Computed values

4H-SiC, Ni in an interstitial position, 4H polytype, charge +1, 1 unpaired electron, no free-carrier scattering, 1e20 defects/cm³ | HSE06 (partly with r²SCAN force constants) + T-matrix and Boltzmann transport (remark: the same calculation in r2SCAN missed its lab check on dopants that give free carriers; the defect's scattering is probably a little low; leaves out scattering by the defect's spin or reorientation; rough, as its electronic state depends on the k-points) | lattice thermal conductivity perpendicular to the c axis at 300 K 179 W m-1 K-1 | c-axis lattice thermal conductivity κ$_{L}$ at 300 K 164 W m-1 K-1
zinc telluride ZnTe [F$\bar{4}$3m, no. 216], Te-site Sb, charge -1, no free-carrier scattering, 1e20 defects/cm³ | r²SCAN + T-matrix and Boltzmann transport (remark: this method missed its lab check on dopants that give free carriers; the change in the bonds probably reaches beyond the atoms calculated) | phonon thermal conductivity at 300 K with the defect's mass mismatch but unchanged force constants 18.1 W m-1 K-1
bixbyite In$_{2}$O$_{3}$ [Ia$\bar{3}$, no. 206], O-site As, charge +3, As relaxed off the site, like an interstitial beside a vacancy, no free-carrier scattering | PBEsol (partly with r²SCAN force constants) + T-matrix and Boltzmann transport (remark: the same calculation in r2SCAN missed its lab check on dopants that give free carriers; the defect's scattering is probably a little low; rough, as it's largely extrapolated to long waves) | κ$_{L}$ at 300 K with 1 × 10²¹ defects/cm³ 3.12 W m-1 K-1
ZnInGaO4 [R3m], Mg on In's site, ordered model, charge +1, no free-carrier scattering, 1e20 defects/cm³ | r²SCAN + T-matrix and Boltzmann transport (remark: this method missed its lab check on dopants that give free carriers; the defect's scattering is probably a little low; the real, disordered material conducts heat much less well) | c-axis lattice thermal conductivity κ$_{L}$ at 300 K 14.1 W m-1 K-1
monoclinic Ga$_{2}$O$_{3}$, Ga-site Pd, octahedral Ga site, charge +1, no free-carrier scattering, 1e20 defects/cm³, averaged over directions | HSE06 (partly with r²SCAN force constants) + T-matrix and Boltzmann transport (remark: the same calculation in r2SCAN missed its lab check on dopants that give free carriers; the defect's scattering is probably a little low) | lattice contribution to thermal conductivity at 300 K including boundary scattering with L$_{b}$ = 20 nm 5.39 W m-1 K-1 | lattice contribution to thermal conductivity at 300 K including boundary scattering with L$_{b}$ = 100 nm 8.58 W m-1 K-1 | lattice contribution to thermal conductivity at 300 K including boundary scattering with L$_{b}$ = 1000 nm 12.8 W m-1 K-1